Simulation summary

## Cu2O(100) with 5.6 bridging OH per nm² (a model of copper's native oxide), reaction SiMe2(NMe2)2 → SiMe2(NMe2)* + NMe2* (with further changes of bonds; SiMe2(NMe2)2 = bis(dimethylamino)dimethylsilane), 1.43 nm² cell
rev-vdW-DF2//r2SCAN+rVV10 results
remark: not checked against measurements; other bonds change too
reaction energy (from the separated reactants to the adsorbed products): -1.43 eV

## α-Al2O3 [R-3c], interstitial H next to interstitial H, charge -1, spin 1/2, about C1 symmetry, nucleus: H with 2 Al at 1.65 Å, part of the defect, 5.11 Å from the atom with the most spin
r2SCAN on HSE06 geometries results
remark: this charge is never the stable one
isotropic ¹H hyperfine coupling a: 0.18 MHz
axial ¹H hyperfine coupling b (A∥ = a + 2b): 0.56 MHz
net spin on the atom (in its Voronoi cell): 0.000 electrons

## amorphous SiO2 with 4.1 Si-CH3 per nm², recoil ejection of O from the surface, O atom 1.86 Å below the topmost atom, with 2 O-Si bonds to the surface, 10.5 eV recoil along the outward surface normal, 1.45 nm² cell, 0 K, single trajectory
r2SCAN molecular dynamics results
remark: a learned potential made the glass
rise of the O (at 86.98 fs): 3.52 Å
rise of the O (at 107.98 fs): 4.03 Å
rise of the O (at 127.48 fs): 4.50 Å

## IrSi thermal ALD (IrCp(CO)2 → SiH3Cl) on IrSi(011) (Si-terminated, b < a < c), doses: 10 Pa for 2 s then 100 Pa for 10 s, with 5 s purges
a mean-field microkinetic model on optB88-vdW//rev-vdW-DF2 (worse than guessing on published processes) results
remark: this model missed its lab check; growth from the precursor alone may be false; the precursor already loosens a ligand as it lands; the model has no sink for the precursor's carbon, so any that stays limits growth; some by-products' volatility is assumed; self-limited growth, off the film's composition
net Ir growth per cycle (400 °C): 12 atoms/nm²
net Si growth per cycle (400 °C): 20 atoms/nm²

## a-InGaZnO4 (cooling rate 3 K/ps), O atom (bonded to 1 In, 1 Ga and 1 Zn; 2.86 Å from the defect) at an O vacancy holding one H (charge -1; as H on metal; the missing O was bonded to 1 In, 1 Ga and 2 Zn; nearest metals Ga at 1.7 Å, Zn at 1.9 Å, In at 2.4 Å, Zn at 2.5 Å and Ga at 3.5 Å)
LAK on r2SCAN geometries results
remark: such values missed their lab check; a learned potential made the glass; it may ionize in a larger cell; metals trap two of the electrons, and in HSE06 such forms are almost never as stable as charge +1
quadrupole coupling C_Q of ¹⁷O: 4.50 MHz

## w-ZnO with 4.17% Ti and 4.17% compensating vacancies on the cation sublattice, fully relaxed, single Zn44Ti2O48 SQS
HSE06 hybrid DFT results
remark: not checked against measurements
electromechanical coupling kt²: 7.8 %

## the reaction cyclo[CH2CH2CH2CHCHCH]* → chd* + H* on Mo(321), chd: 1,3-cyclohexadiene
r2SCAN+rVV10//rev-vdW-DF2 results
remark: the same calculation in rev-vdW-DF2 missed its lab check
activation barrier from the adsorbed reactant: 0.41 eV

## GaN with 50% cation-site Sc doping in the layered-hexagonal (h-BN-type) phase, layers held planar, pinned to the wurtzite polymorph's (0001) surface mesh, biaxial in-plane strain of -3%, cation disorder from a single Ga24Sc24N48 SQS
r2SCAN+rVV10 results
remark: not checked against measurements
lattice constant a: 3.282 Å
lattice constant c: 4.878 Å

## gaseous GeH(SiH3), name: hydrido(silyl)germanium
binary-encounter-Bethe (BEB) theory on Hartree-Fock orbitals with an ωB97M-V threshold results
remark: not checked against measurements
total electron-impact ionization cross section at 70 eV: 8.98 Å²
total electron-impact ionization cross section at 100 eV: 8.14 Å²
total electron-impact ionization cross section at 200 eV: 5.83 Å²
total electron-impact ionization cross section at 500 eV: 3.16 Å²
total electron-impact ionization cross section at 1000 eV: 1.85 Å²

## gas-phase dissociation ZnCl(hmds)⁻ → ZnCl⁻ + hmds, hmds: bis(trimethylsilyl)amido
ωB97M-V//ωB97X-D3(BJ) results
remark: not checked against measurements
dissociation energy at 0 K: 2.51 eV

## gas-phase dissociative ionization e⁻ + Hguan → (CH3)2NC(NH)NCH(CH3)2 + iPr⁺ + 2 e⁻, parent molecule: N,N'-diisopropyl-N'',N''-dimethylguanidine
r2SCAN-D4//ωB97X-D3(BJ) results
thermochemical threshold energy at 0 K: 10.31 eV

## gas-phase dissociative ionization e⁻ + SiCl(NMe2) → SiCl + NMe2⁺ + 2 e⁻
ωB97M-V//ωB97X-D3(BJ) results
remark: not checked against measurements; a ground state's spin is unsure; the ion is taken intact, though it has a lower isomer
thermochemical threshold energy at 0 K: 12.90 eV